Simulation summary

wurtzite AlN (space group P63mc, hexagonal), Si replacing Al adjacent to S replacing N, charge +1, spin 1/2, about Cs symmetry, nucleus: Al with 4 N at 1.88 to 1.91 Å, 3.17 Å from the atom with the most spin, mean of 2 alike | PBEsol on HSE06 geometries (remark: the isotropic part lacks core polarization) | isotropic ²⁷Al hyperfine coupling a: 23.2 MHz | axial ²⁷Al hyperfine coupling b (A∥ = a + 2b): 1.40 MHz
alpha-Al2O3, Sc replacing Al, charge +1, spin 1/2, about C1 symmetry, nucleus: Al with 6 O at 1.84 to 1.97 Å, 1.92 Å from the atom with the most spin | DD-PBE0 on HSE06 geometries (remark: the isotropic part lacks core polarization) | isotropic ²⁷Al hyperfine coupling a: -14.9 MHz | axial ²⁷Al hyperfine coupling b (A∥ = a + 2b): 0.97 MHz